{"compound": "Y2CdSe4", "space_group": "P3m1, no. 156", "system": "1 GPa", "method": "B3LYP", "calculated smallest direct gap [eV]": 1.655}
{"compound": "thortveitite (Sc2Si2O7)", "space_group": "C2/m, no. 12", "method": "SCAN", "calculated smallest direct gap [eV]": 5.122}